{"formula": "Si4 Ti1 W1", "sg": "Amm2, No. 38", "xc": "SevenNet-0 (machine-learned potential)", "lowest zone-centre optic mode frequency (negative when imaginary) [cm^-1]": 112.7}